Task: estimate the hybrid DFT (HSE06) result for LiTlCl4 (space group C2/m).
Answer: computed band gap 3.25 eV

Q: What does hybrid DFT (HSE06) give for Ca$_2$KTl (space group Fm$\bar{3}$m)?
A: The computed band gap is 0.45 eV.

Q: What does r2SCAN+rVV10 give for Rb2ThBr6 (space group P-3m1)?
A: The volume is 35.9 Å³ per atom.

Q: What does DFT (r2SCAN) give for Cs2SiTe3 (space group C2/m)?
A: The volume is 46.1 Å³ per atom.

Q: What does r2SCAN+U give for Mn$_{24}$Na$_5$O$_{48}$ (space group P4/m)?
A: The volume is 10.8 Å³ per atom.

Task: estimate the DFT (r2SCAN) result for Cs$_2$F$_7$Li$_2$Rb$_3$ (space group I4/mmm).
Answer: electronic permittivity by r2SCAN 2.19

Q: What does optB86b-vdW give for CaHfPt$_2$Sb$_2$ (space group P$\bar{4}$m2)?
A: The magnetic moment is 0.00 μB per atom.

Task: estimate the r2SCAN+rVV10 result for ordered CuI$_{0.5}$Br$_{0.5}$ (space group I$\bar{4}$2d).
Answer: density 5.68 g/cm³ and cohesive energy 3.03 eV/atom